crystal & symmetry & case & functional & computed energy band gap [eV] & observed \\
\hline
SiO$_2$ & #14 & -2.4% biaxial strain in the (001) plane & HSE06 & 7.6 & unstrained SiO2 (amorphous, fused silica): band gap 9.0 eV (298 K) \\
Sc$_4$S & #166 & at 1 GPa & HSE06 & 0.0 & - \\
ScYO2 & R-3m & - & HISS & 0.0 & - \\
SrZn$_2$ & #129 & on the lattice of SrAl2 & PBEsol & 0.0 & - \\
NaAgGa2O4 & R-3m & 1 + 1 superlattice & B3LYP & 1.9 & - \\
Mg2Zn3SeTe4 & R3m & - & HSE06 & 2.2 & - \\
Hg$_3$Se$_2$Te & #156 & on the lattice of Cd3Se2Te & r2SCAN & 0.0 & - \\
In5BAs2Sb4 & P3m1 & - & PBEsol & 0.0 & - \\
TaFePtPd & I-4m2 & -2% biaxial strain in the (001) plane & HSEsol & 0.0 & - \\
arsenopyrite-type FeAsTe & - & -1% uniaxial strain along [010] & HISS & 1.8 & - \\
OsSi$_2$ & #123 & - & HSE06 & 0.0 & OsSi2 (Cmce): band gap 1.4 eV (approximate, from intrinsic conduction, high-temperature resistivity) \\
AuIn2Ga & R3m & - & MS-PBEl & 0.0 & - \\
In$_3$AlP$_3$Sb & #160 & +1.12% shear strain between [0001] and [11-20] & r2SCAN & 0.0 & - \\
cubic Laves phase SrPd2 & Fd-3m & - & optB86b-vdW & 0.0 & - \\
BeZnSi$_2$As$_4$ & #121 & - & r2SCAN & 0.8 & - \\
HfTa$_2$Nb$_3$N$_6$ & #187 & - & HSE06 & 0.0 & - \\